Calculated properties

Formula & Space group & Functional & Result & experiment \\
\hline
La$_{4}$RuAg$_{2}$ & C2/m & r²SCAN & volume 29.9 A^3/atom & - \\
Y$_{2}$SeBr$_{2}$ & R$\bar{3}$m & r2SCAN+rVV10 & V$_{zz}$(Y) 0.05 ×10²¹ V/m²; (V$_{xx}$ − V$_{yy}$)/V$_{zz}$ at the Y site 0.00; V$_{zz}$(Se) 0.58 ×10²¹ V/m²; (V$_{xx}$ − V$_{yy}$)/V$_{zz}$ at the Se site 0.00; V$_{zz}$(Br) -0.72 ×10²¹ V/m²; (V$_{xx}$ − V$_{yy}$)/V$_{zz}$ at the Br site 0.00 & - \\
LaSc$_{2}$Ag$_{2}$Sn$_{2}$ & R$\bar{3}$m & r²SCAN & mean net atomic charge of La from Bader analysis 1.37 e; mean net atomic charge of Sc from Bader analysis 1.38 e; mean net atomic charge of Ag from Bader analysis -0.90 e; mean net atomic charge of Sn from Bader analysis -1.17 e & - \\
Y$_{4}$Ga$_{2}$O$_{9}$ & P2$_{1}$/c & r2SCAN with spin–orbit coupling & spin splitting ΔE$_{VB}$ 0.00 meV; valence-band linear Rashba/Dresselhaus spin-splitting coefficient 0.00 eV Å; conduction band spin-splitting energy 0.00 meV; k-linear conduction-band spin-splitting coefficient 0.00 eV Å & - \\
Cs$_{2}$TiSeS$_{2}$ & Cmcm & r2SCAN+rVV10 & Cs 5p electron count per atom (filled states) 6.0; normalized first moment of the occupied Cs 5p projected density of states about the VBM -7.98 eV; Ti 3d electron count per atom (filled states) 2.6; Se 4p electron count per atom (filled states) 4.9; normalized first moment of the occupied Se 4p projected density of states about the VBM -1.20 eV; S 3p electron count per atom (filled states) 4.9 & - \\
NaAlSi$_{3}$O$_{8}$ & Pc & r2SCAN shifted to the HSE06 gap & long-wavelength refractive index 1.50; clamped-ion dielectric permittivity ε(∞) 2.26; refractive index n (λ = 589 nm) 1.51; birefringence Δn at long wavelengths 0.009; Δn(589 nm) 0.009; V-number 83 & NaAlSi3O8 (albite, P-1): refractive index 1.53 (at 589 nm, single listed index), size of the birefringence 0.008 (single crystal, at 589 nm, maximum birefringence) \\
Sc$_{2}$RuPt & P4/mmm & r²SCAN & Sc 3d projected DOS at the Fermi level (states/eV per Sc atom) 0.25; Ru 4d projected DOS at the Fermi level (states/eV per Ru atom) 0.10; Pt 5d projected DOS at the Fermi level (states/eV per Pt atom) 0.11 & - \\
NaBaTaS$_{4}$ & P2$_{1}$/c & r2SCAN+rVV10 & computed band gap 2.95 eV & - \\
K3PS4 & Pnma & r2SCAN+rVV10 & electron effective mass along b 1.1 m_0; a-axis electron effective mass 4.6 m_0; electron effective mass m$_{e}$* along the c direction 5.1 m_0 & - \\
FeNiAs & P4/nmm & r²SCAN & reflectance at a wavelength of 450 nm 51 %; reflectance at a wavelength of 550 nm 52 %; reflectance at a wavelength of 633 nm 55 %; reflectance at a wavelength of 650 nm 54 % & - \\
barium tellurate & I4$_{1}$/a & r²SCAN & V$_{zz}$(O) 15.2 ×10²¹ V/m²; (V$_{xx}$ − V$_{yy}$)/V$_{zz}$ at the O site 0.05; magnitude of the O quadrupole coupling constant 9.43 MHz; highest ν$_{NQR}$(O) 2.83 MHz & - \\
Tl$_{3}$Ac$_{2}$NpTe$_{6}$ & C2/m & r2SCAN+rVV10 & formation energy -1.22 eV/atom & - \\
Zr5Ge2As & I4/mcm & r²SCAN & Re(ε) at 633 nm 3.7; ε″(633 nm) 16 & - \\
CoNiPt & I4mm & r²SCAN & free-carrier plasma frequency 6.66 eV; rms Fermi velocity ⟨v_F²⟩^(1/2) 5.35 ×10⁵ m/s; ρλ 7.19 ×10⁻¹⁶ Ω m²; plasma frequency along the direction where it is lowest 5.63 eV; highest plasma frequency ω$_{p}$ in any direction 7.12 eV; resistivity–mean free path product along the best axis 5.89 ×10⁻¹⁶ Ω m² & - \\
Cu6InAl & Pmm2 & r²SCAN & wavelength of the reflectance dip 460 nm; reflectance at the dip 31 % & - \\
RhZn$_{2}$Ge & P6$_{3}$/mmc & r²SCAN & Ge 4p electron count per atom (filled states) 3.3; E$_{F}$-referenced center of mass of the occupied Ge 4p partial DOS -3.90 eV & - \\